Calculated properties

At the PET-OMat-S+D3(BJ) (machine-learned potential) level, ordered SbOBr<sub>0.5</sub>I<sub>0.5</sub> (P4mm) shows a volume of 21.2 Å³ per atom.